DFT results

rVV10 run on V2O2IBr3 in P1, #1 finished: volume = 22.7 Å³/atom
WC run on In2Ni in Fm-3m, #225, +1% (001) biaxial strain finished: volume = 19.6 Å³/atom
HISS run on RuNb2 in P-3m1, #164, at 2 gigapascals finished: volume = 15.9 Å³/atom
PET-OMAD-S (machine-learned potential) run on BiZn3I3 in Pm, #6 finished: volume = 34.6 Å³/atom
r2SCAN+rVV10 run on La2IrTe in R-3m finished: volume = 29.9 Å³/atom
HSE06 run on Zn2Cs2AsP in C2/m, #12 finished: volume = 30.0 Å³/atom
HISS+SOC run on wurtzite-kesterite SnZnAg2S4, +1.5% (001) biaxial strain finished: volume = 23.4 Å³/atom
PBEsol run on CdK2GeS4 in I-4, #82 finished: volume = 26.4 Å³/atom
PBEsol run on In2K in Imma, #74 finished: volume = 31.0 Å³/atom
HISS run on Mo2CuNi in Pmm2 finished: volume = 13.0 Å³/atom
r2SCAN+SOC run on Nb4Ti in C2/m, #12 finished: volume = 17.8 Å³/atom
HSE06 run on Sn2Pb2Se3Te in Cm, #8 finished: volume = 29.9 Å³/atom
PBEsol run on Zr2Ag3 in P4/nmm, -1% biaxial strain in the (100) plane finished: volume = 18.7 Å³/atom
AM05 run on CsTcF6 in Fm-3m finished: volume = 29.2 Å³/atom
GFN1-xTB (tight binding) run on B5N3As2 in Imm2, #44 finished: volume = 8.6 Å³/atom
HSE06+D3(BJ) run on MgSb2F8 in C2/m finished: volume = 14.1 Å³/atom
rMS-RPBEl run on PtPd in Pmmn finished: volume = 14.8 Å³/atom
r2SCAN run on Co3NbSi4 in R3, #146 finished: volume = 12.2 Å³/atom
r2SCAN run on RhAcH6 in R-3m, #166, -1% (0001) biaxial strain finished: volume = 10.0 Å³/atom
SevenNet-l3i5 (machine-learned potential) run on GaAl3BSb5 in R3m finished: volume = 27.5 Å³/atom
r2SCAN run on GaIn2Sc6S3 in C2/m, #12 finished: volume = 20.3 Å³/atom
HSE06 run on Ag8ScZr in P4/m, #83 finished: volume = 18.1 Å³/atom
PBEsol+D3 run on RbGeAs in P3m1, #156 finished: volume = 27.7 Å³/atom
PBEsol run on ScIrSi3 in I4mm finished: volume = 16.0 Å³/atom
PBEsol run on TaHf3C4 in Pmmm, #47 finished: volume = 11.9 Å³/atom
r2SCAN+rVV10 run on Ti6SeO5 in P-62m, #189 finished: volume = 10.8 Å³/atom
BEEF-vdW run on TiCdBr6 in R-3, #148 finished: volume = 30.3 Å³/atom
AM05+U run on MgZn5O6 in P-3m1, at 3 GPa finished: volume = 9.0 Å³/atom
r2SCAN run on TlAgNa2Br2Cl4 in P1, #1 finished: volume = 26.6 Å³/atom
PBEsol run on SrNa2GeCl6 in R3, #146 finished: volume = 26.5 Å³/atom
PBEsol run on Ga5N2As2Sb in R3m, +2% biaxial strain in the (0001) plane finished: volume = 19.5 Å³/atom
rev-vdW-DF2 run on 3R-MoSSe, at 2 gigapascals finished: volume = 18.4 Å³/atom